Q: What does r²SCAN ΔSCF on r²SCAN+rVV10 geometries give for a surface Zn atom (bonded to H and 3 O; 0.9 Å below the adsorbate-free surface's top heavy atom) beside intact adsorbed SiHCl3 on pristine am-InGaZnO4 surface (areal coverage of 0.86 per square nanometer) (remark: its lab check passed, but had no case like this; one small patch, and a learned potential made the glass; partly dissociated, with a bond stretched by over 18%; at best metastable, as a reacted form is lower)?
A: The XPS chemical shift of Zn 2p3/2 from the substrate component is 1.30 eV, the initial-state Zn 2p3/2 chemical shift referenced to the substrate signal is 1.31 eV and the screening component of the substrate-referenced zinc 2p3/2 binding-energy shift is -0.01 eV.